DFT results

Task: estimate the r²SCAN result for Sc₂Te [Pnma, No. 62].
Answer: modulus of rigidity 42 GPa and Young's modulus E 106 GPa

Task: estimate the r2SCAN, Reuss's bound at 300 K result for BaTb2MgO5 [Pnma].
Answer: bulk modulus in the Reuss approximation at T = 300 K from the r2SCAN meta-GGA 130.0 GPa

Task: estimate the r²SCAN result for RbAlO₂ [Fd3̄m, No. 227].
Answer: crystal density 3.71 g/cm³, energy relative to competing phases 22 meV per atom and cohesive energy 5.27 eV per atom

Task: estimate the r2SCAN+rVV10 result for a (221)-oriented Ag₂HgGeTe₃S surface [Cm, No. 8] (remark: from the mean of two faces 0.4 eV apart; a learned potential puts a cut that couldn't be used 0.06 J/m² lower).
Answer: EA (semi-local DFT) 4.87 eV and semilocal ionization energy 5.25 eV

Q: What does r²SCAN give for Ba₃Er₂O₅Cl₂ [I4/mmm, No. 139] (remark: 4f moments left out)?
A: The total magnetic moment per atom is 0.0 μB/atom.

Q: What does r²SCAN give for a (110)-oriented Ti₄TaV surface [C2/m, No. 12]?
A: The surface formation energy is 2.1 J m⁻².

Q: What does r2SCANh give for HgCdSeS [R3m, No. 160]?
A: The ΔEf is -0.5 eV per atom.

Task: estimate the r2SCANh result for CuAlSeS [I2₁2₁2₁, No. 24].
Answer: ΔEf -0.9 eV per atom

Q: What does r²SCAN give for CoHg₈As₇P₈ [P1, No. 1]?
A: The modulus of rigidity is 12 GPa and the Young's modulus E is 32 GPa.

Q: What does r²SCAN give for Cu2SiSe3 [Cc]?
A: The calculated smallest direct gap is 0.69 eV.

Task: estimate the HSE06 result for Al₁₅VW₈O₄₈ [P312, No. 149] (remark: the magnetic order is undecided).
Answer: total magnetic moment per atom 0.0 μB/atom

Task: estimate the r²SCAN result for Na₂BeSnS₄ [I4̄, No. 82].
Answer: average volume per atom 22 Å³/atom

Q: What does r²SCAN give for a (001)-oriented ZnIn₂GeN₄ surface [I4̄2m, No. 121] (remark: may be polar)?
A: The surface formation energy is 2.3 J m⁻².

Q: What does RPBE give for a (113̄)-oriented HfNi₃Si₂ surface [C2/m, No. 12]?
A: The E_ads(H) from RPBE is -0.58 eV.

Q: What does r²SCAN give for Zr₂B [I4/mcm, No. 140]?
A: The average volume per atom is 16 Å³/atom.

Q: What does r²SCAN give for CuGa5O8 [F-43m]?
A: The compression modulus is 188 GPa.